DFT results

HSE06 gives the (110) surface plane of CuAsTe3 [#36] (d_slab = 12.4 Å) an ionization potential of 4.71 eV.

r2SCAN+SOC predicts that the (100) surface plane of CuPd2Sc [#139] (d_slab = 6.0 Å) (remark: doubtful) has a density of states within about 0.2 eV of the Fermi level of 0.434 states/eV per atom.

r2SCAN gives Ru_Pd in palladium diselenide (PdSe2) [#61] (sublattice concentration 1/8) a substitution energy of -0.45 eV.

LDA gives SnCu2Ca2 [#15] a calculated band gap of 0.00 eV.